DFT results

Compound, Symmetry, System, Theory, Remark, Result
Zn(Me-amd)(C2H5) adsorbed on Ir(111), -, "Me-amd: N,N'-dimethylacetamidinate", optB88-vdW//rev-vdW-DF2, the same calculation in rev-vdW-DF2 missed its lab check on binding energies, harmonic free energy of adsorption at 10 Pa (200 °C) -1.29 eV; harmonic free energy of adsorption at 10 Pa (300 °C) -0.93 eV; harmonic free energy of adsorption at 10 Pa (400 °C) -0.57 eV
an extra Ru atom in amorphous Zn2SiO4, -, "charge +4, Fermi level at mid-gap, mean over cells' lowest sites", PBEsol on r2SCAN geometries, not checked against measurements; a learned potential made the glass, solution energy (against bulk Ru) 3.22 eV; solution energy (against a free Ru atom) -4.55 eV
gas-phase dissociation SiHMe2 → SiMe2 + H, -, -, r2SCAN-D4//ωB97X-D3(BJ), not checked against measurements, bond dissociation energy at 0 K 3.04 eV
non-crystalline SiO2 with 4.1 surface OH per nm², -, "reaction O-H* + (O)2GaMe* → (O)3Ga* + CH4 (later ligand exchange; following O-H* + GaMe3 → O-GaMe2* + CH4 and then O-H* + O-GaMe2* → (O)2GaMe* + CH4; the grafted Ga is bonded to two O of the surface), 1.45 nm² cell", HSE06-D3(BJ)//r2SCAN+rVV10, not checked against measurements; may be largely strain; one patch of a glass that a learned potential made, "reaction energy (to the separated products) 1.55 eV; reaction energy (to the adsorbed products, before desorption) 1.28 eV; desorption energy of the gaseous product 0.27 eV"
Ge–H bond scission by OH⁻(aq) in the SiGe model cluster GeH(SiH3)F–H, -, "3 further explicit waters, etchant at 1 mol/L, associative path", ωB97M-V/SMD//B3LYP-D4, this method missed its lab check; ωB97M-V's barriers for Ge and SiGe are far above those from measured etch rates, "Gibbs energy barrier at 25 °C (largest rise from the reactants or any minimum reached first) 98.7 kJ/mol; log10 of the Eyring rate per bond in s⁻¹ (25 °C, 1 mol/L of etchant) -4.5; log10 of the second-order Eyring rate constant per bond in L mol⁻¹ s⁻¹ (25 °C, dilute limit) -2.8"
"polar orthorhombic (Pca21) Hf0.5Zr0.5O2 with Y on 6.25% of the cation sites, Sc on 6.25% of the cation sites and compensating vacancies on 3.12% of the O sites", -, "stress-free, one quasi-random Hf14Zr14Y2Sc2O62 cell", HSE06 hybrid DFT, not checked against measurements; the polar phase is strongly distorted, mean optical permittivity 4.43
OSG (SiCOH) with one methyl group per three Si atoms (modeled as Si30C10O55H30), -, "reaction Si-CH3 + H2 → Si-H + CH4 of one molecule with one Si-CH3 bond, at one 1.83 Å bond picked for a low transition state, with the attacked Si bonded to 3 O and 1 C, and the leaving C to 3 H and 1 Si at angles of 107°, 112° and 113° to the bond", r2SCAN on r2SCAN+rVV10 geometries, not checked against measurements; the glass is a bond-switching model, energy of the molecule beside the bond before it reacts (relative to the free gas and the empty glass) -0.02 eV
pristine ruthenium (0001) substrate, -, "Cl atom (bonded to Mo, and to 2 Ru of the surface; one of 2 alike) of intact adsorbed MoO2Cl2, coverage 0.99 per nm²", RPBE ΔSCF on r2SCAN+rVV10 geometries, "not checked against measurements; partly dissociated, with a bond stretched by over 18%; at best metastable, as a reacted form is lower", "core-level Cl 2p3/2 binding-energy shift (relative to Cl bonded to Mo in gaseous MoO2Cl2, after adding the adsorbate-free surface's work function) -2.78 eV"
"Cu native-oxide surrogate, Cu2O(100) with 5.6 bridging OH per square nanometer", -, "reaction Ru(chd)(CO)3 → Ru(chd)(CO)2* + CO (Ru(chd)(CO)3 = tricarbonyl(1,3-cyclohexadiene)ruthenium), 1.43 nm² cell", r2SCAN+rVV10, -, Ru-O distance at the transition state (a bond that the reaction forms) 2.84 Å; Ru-C distance at the transition state (a bond that the reaction breaks) 3.03 Å; lower bound on the transition state's imaginary frequency 48 cm-1; zero-point correction to the transition-state energy (relative to the separated reactants) -0.02 eV
hafnon (HfO4Si), -, "nitrogen–hydrogen complex (N_O–H_i), charge 0, C1 symmetry, local vibrational mode: the highest of 3, mainly a stretch of N-H", r2SCAN meta-GGA, -, harmonic wavenumber 3366 cm-1; harmonic wavenumber (D in place of the defect's H) 2453 cm-1; harmonic wavenumber (¹⁵N in place of ¹⁴N at the defect's N) 3359 cm-1
aqueous [VO2(H3SiO4)(OH)]⁻, -, "tetrahedral, singlet, ligand bound by 1 O, protonated at O ×3; ligand, in any protonation state: silicate", ωB97M-V/SMD//B3LYP-D4 with no outer waters, -, HOMO energy -10.374 eV; LUMO energy (may be a diffuse state) 0.655 eV; continuum solvation energy -283.5 kJ/mol; dipole moment (about the center of mass) 6.42 D
indium-doped wurtzite GaN (16.7% of cation sites), -, "(0001) film at +2% biaxial strain, one quasi-random Ga40In8N48 cell, single domain", r2SCAN meta-GGA, the same calculation in r2SCAN+rVV10 missed its lab check, "piezoelectric constant d33,f of a clamped film (along its normal) 3.40 pm/V"
amorphous In-Ga-Zn oxide (In:Ga:Zn = 4:2:3), -, "O atom (bonded to 2 In, 1 Ga and 1 Zn at 1.84 to 2.23 Å), defect-free, quenched sample 6", r2SCAN meta-GGA, such values missed their lab check; a learned potential made the glass, quadrupole coupling C_Q of ¹⁷O -3.31 MHz; field-gradient asymmetry η 0.69
reaction Hdmap* → dmap* + H* on Ni(111), -, "Hdmap: 1-dimethylamino-2-propanol, dmap: 1-dimethylamino-2-propoxide", rev-vdW-DF2, not checked against measurements, reaction energy (each species adsorbed separately) -0.84 eV
vapor-phase TeO2(OH) splitting into neutral TeO2 and OH fragments, -, -, ωB97M-V//ωB97X-D3(BJ), not checked against measurements, bond dissociation energy at 0 K 1.67 eV
ZrNiP2, P4/nmm, r2SCAN structure, DFT (PBEsol), -, ballistic conductance per area (across the (001) plane) 0.206 ×10¹⁵ S/m²; ballistic conductance per area (across the (100) plane) 0.455 ×10¹⁵ S/m²; ballistic conductance per area (across the (110) plane) 0.427 ×10¹⁵ S/m²; ballistic conductance per area (across the (101) plane) 0.430 ×10¹⁵ S/m²; ballistic conductance per area (across the (111) plane) 0.415 ×10¹⁵ S/m²
amorphous 10:1:1 indium-gallium-zinc oxide, -, "O atom (bonded to 3 In and 1 Ga at 1.99 to 2.46 Å), defect-free, quenched sample 3", HSE06 on r2SCAN geometries, such values missed their lab check; a learned potential made the glass, quadrupole coupling C_Q of ¹⁷O 1.28 MHz
gaseous GaMeCl, -, name: chloro(methyl)gallium, B2GP-PLYP-D3(BJ)//ωB97X-D3(BJ), not checked against measurements, vertical ionization energy 8.06 eV; adiabatic ionization energy 6.94 eV; vertical electron affinity 1.34 eV; adiabatic electron affinity 1.83 eV; anion vertical detachment energy 2.21 eV
Mo(110) with Co in a quarter of its top layer, -, -, RPBE, the added element's arrangement is assumed, work function 4.27 eV
GaInO4Zn, P2/m, "zinc–zinc complex (Zn_Ga–Zn_Ga), Ga and Zn ordered in rows, charge +1, spin 3/2, about Cs symmetry, nucleus: Ga with 5 O at 1.84 to 2.15 Å, 3.97 Å from the atom with the most spin, mean of 2 alike", PBEsol on HSE06 geometries, a mean over unlike nuclei or directions; the isotropic part lacks core polarization, isotropic ⁶⁹Ga hyperfine coupling a -13.4 MHz; axial ⁶⁹Ga hyperfine coupling b (A∥ = a + 2b) -0.05 MHz
m-phase ZrO2 (P21/c) with a tellurium content of 3.12% of all cations, -, "stress-free, one quasi-random Zr31TeO64 cell", r2SCAN+rVV10, -, effective coordination number of Te 4.1; mean bond length of Te 2.032 Å; effective coordination number of Zr 6.7; mean bond length of Zr 2.143 Å; effective coordination number of O 3.4; mean bond length of O 2.142 Å
the gas-phase dissociation GeH2F2 → GeHF2 + H, -, -, ωB97M-V//ωB97X-D3(BJ), not checked against measurements, bond dissociation energy at 0 K 3.49 eV
"Ca and Zr co-doped wurtzite AlN (8.33% and 8.33% of cation sites, respectively)", -, "(0001) film at -3% biaxial strain, one quasi-random Al40Ca4Zr4N48 cell", DFT-LDA, not checked against measurements, static permittivity perpendicular to c (at fixed strain) 9.20; static permittivity along c (at fixed strain) 11.06
zincite (OZn), -, "substitutional copper on the zinc site (Cu_Zn), in its lowest form at each charge", DD-r2SCAN, not checked against measurements, "relaxation volume (charge +1, Fermi level at the valence band top) 0.5 Å³; relaxation volume (charge +1, Fermi level at the conduction band bottom) 3.0 Å³; slope of the formation energy with tensile biaxial strain in the (001) plane (charge +1, Fermi level at the valence band top) -44 meV/%; slope of the formation energy with tensile strain under uniaxial stress along [100] (charge +1, Fermi level at the valence band top, minimum over orientations) -35 meV/%; slope of the formation energy with tensile strain under uniaxial stress along [100] (charge +1, Fermi level at the valence band top, maximum over orientations) 5 meV/%"